DFT results

crystal & symmetry & theory & result \\
\hline
Zr4C2PS & P-6m2 & r2SCAN meta-GGA & Zr–C nearest-neighbor distance 2.33 angstrom; Zr–P nearest-neighbor distance 2.67 angstrom; Zr–S nearest-neighbor distance 2.69 angstrom \\
PaKGeO5 & C2/c & r2SCAN meta-GGA & Ge–O nearest-neighbor distance 1.76 angstrom; Pa–O nearest-neighbor distance 2.11 angstrom; K–O nearest-neighbor distance 2.59 angstrom \\
NpCaNa2F8 & I-4m2 & r2SCAN meta-GGA & Np–F nearest-neighbor distance 2.27 angstrom; Ca–F nearest-neighbor distance 2.35 angstrom; Na–F nearest-neighbor distance 2.40 angstrom \\
K3ClF6 & P21/c & r2SCAN meta-GGA & Cl–F nearest-neighbor distance 1.81 angstrom; K–F nearest-neighbor distance 2.51 angstrom \\
FrAg2F7 & C2/c & r2SCAN meta-GGA & Ag–F nearest-neighbor distance 1.90 angstrom; Fr–F nearest-neighbor distance 3.06 angstrom \\
CaScNi4 & F-43m & r2SCAN meta-GGA & nearest-neighbour spacing d(Ni–Ni) 2.46 angstrom; Ca–Ni nearest-neighbor distance 2.89 angstrom; Sc–Ni nearest-neighbor distance 2.89 angstrom \\
Sr8P5H & I-4 & r2SCAN+rVV10 & Sr–P nearest-neighbor distance 2.98 angstrom; Sr–H nearest-neighbor distance 3.05 angstrom \\
Pu2Te4O11Cl2 & P-1 & r2SCAN+U & Te–O nearest-neighbor distance 1.84 angstrom; Pu–O nearest-neighbor distance 2.15 angstrom; Te–Cl nearest-neighbor distance 2.79 angstrom \\
RuZnRbCl6 & P312 & r2SCAN+rVV10 & Ru–Cl nearest-neighbor distance 2.37 angstrom; Zn–Cl nearest-neighbor distance 2.45 angstrom; Rb–Cl nearest-neighbor distance 3.23 angstrom \\
Ga4AuCu3Ca2 & P-4m2 & r2SCAN meta-GGA & Cu–Ga nearest-neighbor distance 2.40 angstrom; Au–Ga nearest-neighbor distance 2.53 angstrom; Ca–Ga nearest-neighbor distance 3.19 angstrom \\
La3Ge4Si2 & C2/m & r2SCAN meta-GGA & Ge–Si nearest-neighbor distance 2.44 angstrom; La–Si nearest-neighbor distance 3.15 angstrom; La–Ge nearest-neighbor distance 3.16 angstrom \\
CrGa2InSe6 & C2/c & r2SCAN meta-GGA & Ga–Se nearest-neighbor distance 2.38 angstrom; Cr–Se nearest-neighbor distance 2.56 angstrom; In–Se nearest-neighbor distance 2.70 angstrom \\
LaPbLiSe3 & P21/m & r2SCAN+rVV10 & Li–Se nearest-neighbor distance 2.53 angstrom; Pb–Se nearest-neighbor distance 2.95 angstrom; La–Se nearest-neighbor distance 3.05 angstrom \\
CuLuEuS3 & Cmcm & r2SCAN meta-GGA & Cu–S nearest-neighbor distance 2.31 angstrom; Lu–S nearest-neighbor distance 2.68 angstrom; Eu–S nearest-neighbor distance 2.93 angstrom \\
NiBa2 & P42/mnm & r2SCAN meta-GGA & Ba–Ni nearest-neighbor distance 3.09 angstrom \\
PdNi3Ti2ZrAs4 & Pm & r2SCAN meta-GGA & Ni–As nearest-neighbor distance 2.31 angstrom; Pd–As nearest-neighbor distance 2.46 angstrom; Zr–As nearest-neighbor distance 2.60 angstrom; Ti–As nearest-neighbor distance 2.61 angstrom \\